Calculated properties

According to r2SCAN, Ag2ScRuO5 (space group P2/c) has an enthalpy of formation of -1.51 eV atom⁻¹.
According to r2SCAN, tetragonal Mg2Nb3W5 (space group P4/nmm) has an enthalpy of formation of -0.01 eV atom⁻¹.
At the r2SCAN level, NaSrRuTcO6 (space group R3) shows an enthalpy of formation of -1.92 eV atom⁻¹.
According to r2SCAN+rVV10, trigonal LiCaAlF6 (space group P-31c) has an enthalpy of formation of -3.90 eV atom⁻¹.